Computed values

Crystal	Case	Method	Remark	Stable charge across the gap of monolayer MoS2 [e]
O interstitial near the amorphous Al<sub>2</sub>O<sub>3</sub>/monolayer MoS<sub>2</sub> interface	0.4 Å into the monolayer MoS2 from interface 1, bonded to 1 S at charge 0, bonded to 2 Al + 1 H at charge -2	r2SCAN+rVV10	one site in one model; shallow levels aren't counted; includes a wider rearrangement of the stack; the defect moves or rebonds away from this site	0.00